Calculated properties

DFT-PBEsol predicts that monoclinic VCo<sub>2</sub>NiSi<sub>2</sub> in P2<sub>1</sub>/m (uniaxially strained by -1% along [001]) has a unit-cell parameter a of 5.562 Å, a b-axis length of 3.551 Å, a c lattice constant of 6.804 Å, a volumetric mass density of 7.010 g/cm³, an average nearest-neighbour interatomic distance of 2.285 Å and a shortest Co–neighbor distance in the first coordination shell of 2.208 Å.

PBE+U predicts that orthorhombic Gd<sub>2</sub>Cu<sub>9</sub>Al in Cmmm has a unit-cell parameter a of 5.151 Å, a b-axis length of 8.784 Å and a c lattice constant of 8.277 Å.

SevenNet-0 (machine-learned potential) gives trigonal GaAl<sub>5</sub>P<sub>6</sub> in P3m1 an E<sub>f</sub> of -0.62 eV/atom.

DFT-PBEsol predicts that orthorhombic Zr<sub>3</sub>Ge<sub>3</sub>N<sub>8</sub> in Imm2 (remark: doubtful) has a hole effective mass (harmonic mean over directions) of 2.646 m_0.